First-principles data

Compound & Space group & Theory & Remark & Result \\
\hline
Ge11 Sc16 Te1 & P-4, tetragonal & r²SCAN & the magnetic order is undecided & site magnetic moment (max.) 0.13 Bohr magnetons; magnetization 0.04 T; absolute value of the spin polarization at E$_F$ 65 %; energy of the lowest non-ferromagnetic order relative to the ferromagnetic state 3 meV per magnetic atom \\
Al1 Mn3 & I4/mmm, tetragonal & r²SCAN & - & site magnetic moment (max.) 3.61 Bohr magnetons; magnetization 0.44 T; absolute value of the spin polarization at E$_F$ 79 % \\